Computed values

uncovered (111) face of copper, surface Cu atom (bonded to 9 Cu, and to B of the adsorbate; level with the adsorbate-free surface's top heavy atom; one of 2 alike) beside intact adsorbed BCl2, at a coverage of 1.14/nm² by RPBE ΔSCF on r²SCAN+rVV10 geometries (remark: its lab check passed, but had no case like this) -> EB(Cu 2p3/2) (EF = 0, calibrated to one experimental line) 933.02 eV, Cu 2p3/2 binding energy shift relative to the substrate peak 0.21 eV